Calculations on an Au dopant on a Pd site (Au_Pd) (site 1 of 3) in tetragonal ordered LaPd2As1.5P0.5 in No. 115 (sublattice concentration 1/16) with AM05 (remark: doubtful: it includes the strain energy of another functional's geometry) yield a substitution energy E_sub of 0.79 eV.
Calculations on tetragonal Ti3NbCo2 in No. 123 with r2SCAN meta-GGA yield a cell volume per atom of 14.4 Å^3/atom.
Calculations on a neutral vanadium antisite on the Rh site (14-fold site) in tetragonal Sc2VRh5B2 in No. 127 (supercell of 40 atoms) with OFR2 (remark: doubtful) yield a density of states within about 0.4 eV of the Fermi energy of 0.460 states/eV per atom, a spin polarization ratio near the Fermi energy of 4.62 %, a total spin magnetic moment of the cell of 3.574 Bohr magnetons and a largest on-site spin moment of 1.327 Bohr magnetons.
With HSE12s, we obtain for the (110) surface of Ba2CaFeO6 in Fm-3m (5.8 Å film) (remark: doubtful: this k-mesh is coarse for a metal) an electron affinity (EA) of 3.77 eV.
In experiments on undoped Tl3AsSe3 (R3m), the band gap is 1.3 eV. Calculations on a neutral Tl vacancy in Tl3AsSe3 in R3m (28-atom cell) with DFT (PBEsol) yield a theoretical largest energy gap near the Fermi level of 0.452 eV and a theoretical occupied-unoccupied gap of 0.000 eV.
With r2SCAN meta-GGA, we obtain for Mo substituting for Ga in D03 Fe3Ga in Fm-3m (1 in 8) (remark: doubtful) a density of states within about 0.4 eV of the Fermi energy of 0.692 states/eV per atom, a spin polarization ratio near the Fermi energy of -49.25 %, a total spin magnetic moment of the cell of 60.3 Bohr magnetons and a largest on-site spin moment of 2.747 Bohr magnetons.
Calculations on rhombohedral LiSbO3(11-20) in No. 167 (10.4 Å thick) with HISS yield a theoretical minimum vertical band gap of 3.725 eV.
With r2SCAN meta-GGA, we obtain for trigonal SrMgAl4 in No. 164 (remark: doubtful) a density of states within about 0.4 eV of the Fermi energy of 0.467 states/eV per atom.
Calculations on monoclinic Li2CaBr4(110) in No. 12 (16.2 Å thick) with DFT-LDA yield an electron affinity (EA) of 2.99 eV.
With r2SCAN meta-GGA, we obtain for hexagonal Ca3MnGa3Ge2(10-10) in No. 189 (12.0 Å thick) an E_surf of 1.00 J/m².
With rVV10, we obtain for monoclinic Ti6CN3 in No. 11 (remark: doubtful: it includes the strain energy of another functional's geometry) a ΔE_f of -1.27 eV atom⁻¹.
With DFT-LDA, we obtain for hexagonal CsMgI3(10-10) in No. 194 (21.1 Å thick) (remark: doubtful: it includes the strain energy of another functional's geometry) an E_surf of 0.09 J/m².